We ran HSE06 hybrid DFT on lithium- and zirconium-codoped wurtzite GaN, with 2.08% and 4.17% of cation sites occupied, respectively (stress-free, Ga₄₅Zr₂LiN₄₈ SQS supercell, one configuration) (remark: not checked against measurements) and found that its longitudinal wave velocity along the c axis at constant electric displacement is 7.83 km s⁻¹.
When rock-salt MgO ((111) film at -1% biaxial strain, space group R-3m, pseudocubic axes a ≤ b ≤ c) is calculated with GGA-PBEsol (remark: the same calculation in r2SCAN+rVV10 missed its lab check; r2SCAN+rVV10 missed a lab check of how strain shifts anatase's soft mode), the polar soft-mode frequency ω_SM along a is 406 cm-1, the soft-mode wavenumber along b is 406 cm-1, the frequency of the soft mode polarized along c is 406 cm-1, the fraction of the a-axis ionic permittivity due to the soft mode is 0.67, the Δε_soft/ε_ion along b is 0.67 and the soft-mode fraction of the ionic dielectric constant along c is 0.67.
We ran LC-ωPBE-D3(BJ)/SMD//B3LYP-D4 on the aqueous cleavage of the Si-O bond of Si(CH2NH2)(OH)2-OSiH3 (a cluster model of a low-k film or a silane's monolayer) by F⁻ (with 3 extra explicit water molecules and 1 M etchant, via an associative route) (remark: this method missed its lab check) and found that its G_rel of the reactant complex (RC) at 25 °C, with the infinitely separated reactants set to zero is 0.0 kJ/mol, its ΔG of TS1 for Si-F bond formation at 25 °C with respect to the separate reactants is 22.6 kJ/mol, its ΔG(separated reactants → intermediate adduct) at 25 °C is 18.4 kJ/mol, its ΔG_TS2 relative to the free reactants (Si-O breaking, T = 25 °C) is 48.8 kJ/mol and its G_rel of the product complex (25 °C, reference: infinitely separated reactants) is 17.6 kJ/mol.
We ran r2SCAN meta-GGA on a Zn atom (bonded to 5 O at 1.99 to 2.35 Å) in amorphous GaZnO_x (Ga/Zn = 1/1) (quenched sample no. 1, free of defects) (remark: such values missed their lab check; a learned potential made the glass) and found that its ⁶⁷Zn C_Q is -14.8 MHz and its EFG asymmetry parameter η is 0.73.
We ran r2SCAN+rVV10 on a polar Pca2_1 HfO₂(001) slab between the Ti faces of two TiN(111) electrodes shorted together (8 cation planes thick, rock-salt TiN strained to fit the film, abrupt single-domain model, polarization counted from cubic fluorite, at the interface that the polarization points away from) (remark: not checked against measurements) and found that its areal density of O(film)–Ti(electrode) contacts is 22.9 per nm², its shortest O(film)–Ti(electrode) distance is 2.07 Å, its mean contact distance between the film's oxygen and the electrode's titanium atoms is 2.16 Å, its areal density of Hf(film)–Ti(electrode) contacts is 28.0 per nm², its shortest Hf(film)–Ti(electrode) distance is 2.92 Å and its mean contact distance between the film's hafnium and the electrode's titanium atoms is 3.45 Å.
We ran r2SCAN with semicore states on an O atom (bonded to 4 Zn at 1.94 to 2.01 Å) in amorphous InZnO_x (In/Zn = 1/5) (quenched sample no. 1, free of defects) (remark: such values missed their lab check; a learned potential made the glass) and found that its oxygen-17 quadrupolar coupling C_Q is -1.74 MHz.
When C on Se's site in free-standing monolayer PdSe2 (pentagonal) is calculated with dielectric-dependent range-separated hybrid r2SCAN, the q at E_F = E_VBM + E_g/2 is 0.00 e, the highest thermodynamically stable charge state is 0.00 e and the stable charge state, min. is -1 e.
When C₂H₄* → 2 CH₂* on Si-terminated CoSi₂(111) is calculated with rev-vdW-DF2 (remark: the barrier may be too low, as DFT didn't follow the whole path), the C–C separation in the transition state of the bond undergoing scission is 2.18 Å, the magnitude of the imaginary vibrational wavenumber at the saddle point, slab kept rigid is 268 cm-1, the net charge on the adsorbate at the saddle point (Bader partitioning) is -1.41 e and the change in forward activation energy on including zero-point energy is -0.06 eV.
We ran HSE06 hybrid DFT on one absorbed water molecule (undissociated or split into a hydroxyl pair) in an amorphous oxide with cation ratio In:Ga:Zn = 3:2:1 (at a site beside a void where it rests at charge 0 as two hydroxyls, with O bonded to Ga at 1.98 Å, In at 2.23 Å, In at 2.44 Å, and O bonded to Ga at 1.97 Å, In at 2.18 Å) (remark: a learned potential made the glass; not checked against measurements, and a related check on crystals missed; one site in one model) and found that its ΔE(molecule → 2 OH) is -0.97 eV.
When an O atom (neighbours Ga at 1.88 Å (which has 4 O), Ga at 1.94 Å (5 O), In at 2.12 Å (5 O); 2.93 Å from the defect) at an O vacancy (charge 0; the missing O was bonded to 3 In and 1 Ga; nearest metals Ga at 1.6 Å, In at 1.9 Å, In at 2.4 Å, In at 2.5 Å and In at 3.7 Å) in amorphous InGaO_x (In/Ga = 3/1) (broadening of 1 eV, energy axis shifted so the ZnO peak matches experiment) is calculated with LAK with a full core hole on r2SCAN geometries (remark: such values missed their lab check; a learned potential made the glass), the oxygen K-edge XAS onset (0.25 Mb cross-section threshold) is 531.40 eV, the center of mass of the O K-edge XAS spectrum between 528 and 548 eV is 539.16 eV, the 1st peak energy in O K-XANES (of 5 peaks) is 532.8 eV, the O K-edge photoabsorption peak location (no. 2 of 5) is 534.7 eV, the O K-edge absorption peak energy (3rd of 5 peaks) is 539.7 eV and the 4th peak energy in O K-XANES (of 5 peaks) is 541.6 eV.
We ran PBEsol ΔSCF on r2SCAN+rVV10 geometries on a C atom (in C10H14CuO4; bonded to O and 2 C, and to Mo of the surface; one of 2 alike) of the adsorbed product of the step Cu(acac)2 → Cu(acac)* + acac* on bare Mo(110) (coverage 0.89 per nm²) (remark: not checked against measurements; the product may have lower forms) and found that its E_B(C 1s) + Φ(adsorbate-free surface) − E_B(C 1s of C bonded to 4 H in gas-phase CH₄) is -0.01 eV.
We ran HSE06 on r2SCAN geometries on a Ga atom (neighbours O at 1.78, 1.94 and 1.95 Å; H at 1.54 Å; nearest metal Ga at 3.08 Å; 1.54 Å from the defect) at interstitial H (charge -1; as H on metal; nearest metals Ga at 1.5 Å, Ga at 1.9 Å, Ga at 3.1 Å, Ga at 3.6 Å and In at 3.8 Å) in amorphous InGaZnO_x (In/Ga/Zn molar ratio 2/3/1) (remark: such values missed their lab check; a learned potential made the glass; usually not the lowest form at this charge; includes a lasting rearrangement of the glass) and found that its ⁷¹Ga quadrupole coupling constant (C_Q) is -26.9 MHz and its EFG asymmetry parameter η is 0.89.
When an O atom (of a hydroxyl; neighbours Zn at 2.04 Å (which has 5 O), Zn at 2.09 Å (4 O), In at 2.22 Å (6 O); H at 1.011 Å; 1.01 Å from the defect) at an O vacancy holding two H (charge +2; as one H on metal and a hydroxyl; the missing O was bonded to 2 In and 1 Ga; nearest metals Ga at 1.7 Å, In at 2.1 Å, Zn at 3.2 Å, In at 3.3 Å and Zn at 3.4 Å) in amorphous In-Ga-Zn oxide (In:Ga:Zn = 5:1:6) is calculated with HSE06 on r2SCAN geometries (remark: such values missed their lab check; a learned potential made the glass), the oxygen-17 quadrupolar coupling C_Q is -3.38 MHz and the EFG asymmetry parameter η is 0.67.
We ran r2SCAN+rVV10 on the reaction Ge-H* + MoO2Cl2 → Ge-MoO2Cl* + HCl (ligand exchange on a hydrogen-ended surface) on Ge(100)-(2×1), with one H on each dimer atom (1.28 nm² cell) and found that its zero-point energy correction to the activation energy from the adsorbed state is -0.09 eV, its zero-point vibrational energy (ZPVE) correction to the TS energy, relative to the separated reactants is -0.07 eV, its zero-point vibrational energy (ZPVE) correction to the adsorption energy of the reactant before it reacts is 0.02 eV and its zero-point vibrational energy (ZPVE) correction to the reaction energy between separated reactants and separated products is -0.04 eV.
We ran HSE06 hybrid DFT on Si_{Ti} in anatase titanium dioxide in I4₁/amd (chemical potentials referenced to the elemental phases) (remark: a hybrid suits this metal reservoir poorly; not checked against measurements) and found that its formation energy (E_F = E_g/2) is 2.12 eV, its lowest-formation-energy charge state at midgap is 0.00 e and its ΔE_f(q = 0) with the Fermi energy at the VBM is 2.12 eV.
We ran HSE06 hybrid DFT on V_O + F near the interface of a-SiO₂ on a-InGaZnO₄ (3.3 Å into the a-InGaZnO₄ from interface 1) (remark: one site in one model; includes a wider rearrangement of the stack; not checked against measurements) and found that its E_bind of F (isolated-atom reference, positive = stable against loss of the atom), same charge +1 with and without the atom is 5.18 eV.
When an In atom (neighbours O at 2.06, 2.11, 2.13, 2.14 and 2.33 Å; nearest metal In at 3.16 Å; 5.13 Å from the defect) at an O vacancy (charge +1; the missing O was bonded to 1 Ga and 2 Zn; nearest metals Ga at 1.8 Å, Zn at 2.0 Å, Zn at 2.2 Å, In at 2.9 Å and Ga at 3.4 Å) in amorphous InGaZnO_x (In/Ga/Zn molar ratio 5/1/3) is calculated with r2SCAN meta-GGA (remark: not checked against measurements; a learned potential made the glass; this method's Ga and In couplings were 30 to 70% too small in two measured radicals; the isotropic part lacks core polarization; this form is never the stable one in HSE06), the a_iso(¹¹⁵In) is 54.1 MHz, the ¹¹⁵In hyperfine coupling tensor principal component (smallest in magnitude) is 52.1 MHz, the ¹¹⁵In hyperfine interaction along the principal axis of second-strongest coupling is 52.6 MHz and the principal value of A(¹¹⁵In) with the largest magnitude is 57.5 MHz.
When Cl_{Si} in silicon-I is calculated with r2SCAN with HSE06 band edges (remark: unreliable, as a larger cell changes the relaxation energy greatly), the reorganisation energy λ for hole capture by a centre of charge 0 is 0.22 eV and the average phonon energy for hole capture in charge state 0 is 30 meV.
When substitutional N_O defect at the (010) 180° domain wall of Pca2_1 Hf₀.₅Zr₀.₅O₂ (tetragonal pattern preserved, polar layers aligned, layered cation ordering along c, charge state -1, defect at (0.25, 0.75, 0.25) in the nonpolar parent cell, 3-fold coordinated O site, one defect per 53 Å² of wall area) is calculated with r2SCAN+rVV10 (remark: not checked against measurements; uncorrected for its images' field, which can attract the wall), the magnitude of ΔE between the domains on either side of the wall is 0.032 eV.
When the gas-phase ion-pair formation e⁻ + VMe → V⁺ + CH3⁻ + e⁻ is calculated with ωB97M-V//ωB97X-D3(BJ) (remark: not checked against measurements), the thermochemical onset at 0 K is 8.79 eV.
We ran HSE06+rVV10 on r2SCAN+rVV10 geometries on W on free-standing 1L h-BN with an H-passivated single-ring hexavacancy, one H on each of its 6 edge atoms (remark: the same calculation in r2SCAN+rVV10 missed its lab check; a lower state that displaces an atom of the sheet isn't counted) and found that its binding energy at the global-minimum site with respect to the free atom, positive if bound is 0.42 eV and its most favourable site energy, adatom on the perfect sheet taken as zero is -0.09 eV.
We ran a mean-field microkinetic model on optB88-vdW//rev-vdW-DF2 (worse than guessing on published processes) on thermal ALD of NiAl on Al/Ni-terminated NiAl(110) from Ni(iPr-dad)2, then Al(N(CH3)2)3, then H2 (doses: 10 Pa for 2 s then 100 Pa for 10 s then 100 Pa for 10 s, with 5 s purges, iPr-dad: 1,4-diisopropyl-1,4-diazabutadiene) (remark: this model missed its lab check; the model has no sink for the precursor's carbon, so any that stays limits growth; growth, off the film's composition, with solid AlN favoured; the amount may depend on the film's assumed reach; the co-reactant alone keeps depositing its own metal) and found that its net Al deposition per ALD cycle at 400 °C is 3.8 atoms/nm² and its net Ni deposition per ALD cycle at 400 °C is 0.94 atoms/nm².
When the reaction [ZrCl(H₂O)₇]³⁺ + Cl⁻ ⇌ [ZrCl₂(H₂O)₆]²⁺ + H₂O in aqueous solution is calculated with ωB97M-V/SMD//B3LYP-D4 with 12 explicit outer waters plus a DLPNO-CCSD(T) correction found without them (remark: the same calculation in ωB97M-V/SMD missed its lab check; the method's mean absolute error on like measurements is 2.3 log units), the log K for binding at 25 °C is -3.4.
When MoO2Cl2 adsorbed on amorphous MoO3 with 4.1 OH per nm² (a model of molybdenum's native oxide) (1.46 nm² cell) is calculated with transition-state theory on r2SCAN+rVV10 (remark: not checked against measurements; one patch of a glass that a learned potential made), the activation energy of non-dissociative desorption at 250 °C (Arrhenius) is 0.83 eV, the log10 of the prefactor of molecular desorption in s⁻¹ at 250 °C is 17.6, the log10 of the first-order rate constant for molecular desorption in s⁻¹ at 150 °C is 7.7, the log10 of the first-order rate constant for molecular desorption in s⁻¹ at 250 °C is 9.6, the log10 of the first-order rate constant for molecular desorption in s⁻¹ at 350 °C is 10.9 and the log10 of the first-order rate constant for molecular desorption in s⁻¹ at 450 °C is 11.8.
We ran r2SCAN meta-GGA on charge-compensated Gd/Ti co-doped polar orthorhombic HfO₂ (Pca2_1) with Gd on 6.25% and Ti on 3.12% of cation sites and vacancies on 1.56% of O sites (σ = 0, Hf₂₉Gd₂TiO₆₃ SQS (one configuration), monodomain, direction 1 = longest axis, direction 3 = +P defined from the fluorite structure) (remark: not checked against measurements) and found that its second-order elastic constant C44 is 86 GPa, its second-order elastic constant C55 is 75 GPa and its second-order elastic constant C66 is 118 GPa.
We ran GGA-PBEsol on Sb_2 cluster supported on a MoS₂ monolayer (most stable configuration found, no reaction with the surface) (remark: the same calculation in r2SCAN+rVV10 missed its lab check) and found that its cluster binding energy per atom vs. separated adatoms on the surface (positive = bound) is 1.37 eV, its E_detach (one atom to an isolated adatom) is 2.74 eV and its energy released per atom on forming the adsorbed cluster from free gas-phase atoms (positive if exothermic) is 1.84 eV.
We ran HSE06 hybrid DFT on Re_{In} in cubic indium oxide (substitutional on Wyckoff letter d (multiplicity 24), surrounded by 6 oxygen atoms averaging 2.19 Å away) (remark: a lower state may be missing) and found that its zero-phonon line for hole capture in charge state +2 is 1.56 eV, its reorganisation energy λ for hole capture by a centre of charge +2 is 1.10 eV, its average phonon energy for hole capture in charge state +2 is 67 meV, its Huang–Rhys factor S (lower bound, hole capture, q = +2) is 16.3 and its classical barrier for nonradiative hole capture in charge state +2 is 0.05 eV.
We ran ωB97X-D3(BJ) on gaseous SiH(NMe2)2 (name: bis(dimethylamido)hydridosilicon) and found that its min. Hirshfeld spin pop., single NMe2 ligand is 0.10 and its max Hirshfeld ρ_spin (one NMe2 ligand) is 0.15.
When neutral Si–O bond hydrolysis in Si(OSiH₃)(OH)F–OSiH₃ (SiO₂ cluster model) in water (3 additional explicit water molecules, pure water, associative mechanism) is calculated with ωB97M-V/SMD//B3LYP-D4 (remark: this method missed its lab check), the contribution of the gas-phase electronic energy to Δ‡G at T = 25 °C is 44.9 kJ/mol, the solvation contribution to the Gibbs free energy of activation (implicit solvent, 25 °C) is -37.2 kJ/mol, the ΔZPE‡ at 25 °C is 1.7 kJ/mol, the thermal enthalpy component of the free energy barrier at 25 °C is -4.0 kJ/mol and the entropic contribution (−TΔS‡) to the Gibbs free energy of activation at 25 °C is 52.9 kJ/mol.
We ran transition-state theory on ωB97M-V//PBE0-D3(BJ) on the gas-phase reaction V(NMe2)4 → VH(NMe2)3 + MeN=CH2 (remark: not checked against measurements) and found that its log10[k∞(200 °C)/s⁻¹] is -9.3, its log10[k∞(300 °C)/s⁻¹] is -5.3 and its log10[k∞(400 °C)/s⁻¹] is -2.4.
When gaseous IrMe(CO) (name: carbonyl(methyl)iridium) is calculated with ωB97M-V//ωB97X-D3(BJ) (remark: not checked against measurements), the vertical ionization energy is 7.89 eV, the adiabatic ionization potential is 7.79 eV, the electron affinity at the fixed neutral geometry is 0.75 eV and the VDE of the anion is 2.60 eV.
When the gas-phase dissociative electron attachment e⁻ + SnMe3(NHMe) → SnMe2(NHMe) + CH3⁻ is calculated with ωB97M-V//ωB97X-D3(BJ) (remark: not checked against measurements), the thermochemical onset at 0 K is 2.80 eV.